Simulation summary

BaNb4O6 (space group P4/mmm); r2SCAN, for the best-conducting or the mean polarisation (remark: above a zero of ε1 at 0.85 eV that is too damped to count); energy of the lowest plasmon for the best-conducting or the mean polarisation 13.40 eV